At the HSE06 hybrid DFT level, interstitial C next to interstitial H in diamond cubic Si (Fd-3m) (charge 0, spin 1/2, about C1 symmetry, nucleus: Si with 1 C at 1.89 Å and 3 Si at 2.32 to 2.43 Å, 3.15 Å from the atom with the most spin) shows a net spin on the atom (in its Voronoi cell) of 0.016 electrons, a net s spin on the atom (in its PAW sphere) of 0.006 electrons, a net p spin on the atom (in its PAW sphere) of 0.005 electrons and a net d spin on the atom (in its PAW sphere) of 0.001 electrons.

At the HSE06 on r2SCAN geometries level, an In atom (bonded to 6 O; 3.96 Å from the defect) at interstitial H (charge -1; as H on metal; nearest metals In at 1.9 Å, In at 2.0 Å, Ga at 3.2 Å, Ga at 3.3 Å and In at 3.3 Å) in amorphous In-Ga-Zn oxide (In:Ga:Zn = 2:1:1) (remark: such values missed their lab check, which had only other elements; a learned potential made the glass; usually not the lowest form at this charge) shows a quadrupole coupling C_Q of ¹¹⁵In of -201 MHz.

At the r2SCAN meta-GGA level, an In atom (bonded to 5 O; to 6 O without the defect; 2.87 Å from the defect) at interstitial H (charge -1; as H on metal; nearest metals Zn at 1.7 Å, In at 1.9 Å, Zn at 2.7 Å, In at 2.9 Å and Ga at 3.3 Å) in amorphous InGaZnO4 (remark: such values missed their lab check, which had only other elements; a learned potential made the glass; usually not the lowest form at this charge; includes a lasting rearrangement of the glass) shows a quadrupole coupling C_Q of ¹¹⁵In of 125 MHz and a field-gradient asymmetry η of 0.81.

According to CCSD(T)//ωB97X-D3(BJ), gas-phase GeOI2 fragmenting into GeI2 and atomic oxygen (remark: not checked against measurements) has a bond dissociation energy at 0 K of 3.67 eV.

According to r2SCAN+rVV10, wurtzite AlN with Mg on 12.5% of the cation sites and W on 4.17% of the cation sites (stress-free, one quasi-random Al40Mg6W2N48 cell) has an effective coordination number of Al of 3.9, a mean bond length of Al of 1.888 Å, an effective coordination number of Mg of 3.9, a mean bond length of Mg of 2.045 Å, an effective coordination number of W of 4.0 and a mean bond length of W of 1.871 Å.

At the B2GP-PLYP-D3(BJ)//ωB97X-D3(BJ) level, the gas-phase dissociative electron attachment e⁻ + La(iPr-fmd)2 → La(iPr-fmd)⁻ + iPr-fmd (iPr-fmd: N,N'-diisopropylformamidinato) (remark: not checked against measurements; spin-contaminated) shows a thermochemical threshold energy at 0 K of 4.79 eV.

At the HSE06 hybrid DFT level, a native gallium interstitial (Ga_i) in gallium nitride (charge +2, spin 1/2, about C3v symmetry, nucleus: N with 4 Ga at 1.95 to 1.97 Å, 2.73 Å from the atom with the most spin, mean of 3 alike) shows an isotropic ¹⁴N hyperfine coupling a of 34.2 MHz, an axial ¹⁴N hyperfine coupling b (A∥ = a + 2b) of 3.87 MHz, a quadrupole coupling eQVzz/h of ¹⁴N of 0.58 MHz, a field-gradient asymmetry η of 0.27, a net spin on the atom (in its Voronoi cell) of 0.081 electrons and a net s spin on the atom (in its PAW sphere) of 0.012 electrons.

According to r2SCAN-D4//ωB97X-D3(BJ), the gas-phase dissociative electron attachment e⁻ + GaH2(SiMe3) → GaH(SiMe3)⁻ + H (remark: not checked against measurements) has a thermochemical threshold energy at 0 K of 2.04 eV.

According to r2SCAN with HSE06 band edges, Ir on Ge's site in diamond-cubic Ge (Fd-3m) (remark: an unsure finite-size correction; spin-orbit coupling matters here, and is left out; less sure for a partly filled d or f shell; this method missed its lab check) has a transition level above valence band (+1/0) of 0.12 eV, a transition level below conduction band (+1/0) of 0.64 eV, a transition level above valence band (0/-1) of 0.44 eV and a transition level below conduction band (0/-1) of 0.32 eV.

At the DFT (PBEsol) level, the band of the rock of CH3 bonded to N (mixed with the antisymmetric N-C stretch of CH3 bonded to N; the 2nd highest in wavenumber of 3 such; 10 modes per cell) at the reacting site after the step N-H* + Hf(NMe2)4 → N-Hf(NMe2)3* + HNMe2 on β-Si3N4(0001) with 6.0 NH2 and 6.0 NH per nm² (1.5 nm² cell) (remark: such values missed their lab check in r2SCAN+rVV10; the product may have lower forms) shows a harmonic wavenumber (intensity-weighted mean) of 1088 cm-1.

At the rev-vdW-DF2//r2SCAN+rVV10 level, 1L-MoS2 after adsorption of 2.9 O/nm² (1.40 nm² surface cell) (remark: this coverage is unstable against its neighbours, or a lower structure was missed) shows a shift of the vacuum level from the unmodified surface (against the potential deep in the slab) of 1.01 eV.

According to CCSD(T)//PBE0-D3(BJ), the gas-phase reaction GeCl3(NEt2) → GeCl2(NEt2) + Cl has a bond dissociation enthalpy at 298 K of 370.4 kJ/mol.

According to r2SCAN meta-GGA, an O atom (bonded to 4 In; 3.25 Å from the defect) at interstitial H (charge -1; as a hydroxyl; nearest metals Ga at 2.3 Å, In at 2.7 Å, Ga at 2.9 Å, In at 2.9 Å and Ga at 2.9 Å) in a-In–Ga–Zn–O with cation ratio In:Ga:Zn = 2:2:1 (remark: not checked against measurements; a learned potential made the glass; metals trap two of the electrons, and in HSE06 such forms are almost never as stable as charge +1; without the cell's charged background, about 0.2 eV higher per unit of positive charge; with the core hole its sign may differ) has an initial-state O 1s binding-energy shift (relative to its element's mean in the defect-free film) of 0.13 eV and an initial-state O 1s binding-energy shift (relative to the same atom without the defect) of 0.20 eV.

According to B2GP-PLYP-D3(BJ)//ωB97X-D3(BJ), electron-impact ion-pair formation from gas-phase S(O)H2 giving S(O)H⁺ and H⁻ (remark: not checked against measurements) has a thermochemical threshold energy at 0 K of 11.80 eV.

According to DFT (PBEsol), cerium-doped HfO2 in the polar Pca2_1 phase, Ce on 12.5% of cation sites ((001) film, +2% biaxial strain, one Hf28Ce4O64 SQS) (remark: not checked against measurements) has a mean static permittivity (at fixed strain) of 27.8, a static permittivity normal to the film (at fixed strain) of 28.3, a mean optical permittivity of 5.51, a static permittivity along the long axis a (at fixed strain) of 23.8, a static permittivity along b (at fixed strain) of 31.4 and a static permittivity along the polar axis c (at fixed strain) of 28.3.

According to r2SCAN with HSE06 band edges, Cu on Si's site in 3C-SiC (F-43m) (remark: such peaks were too low in GaN; this method missed its lab check on levels) has an emission peak if radiative (hole capture at charge -1) of 1.36 eV.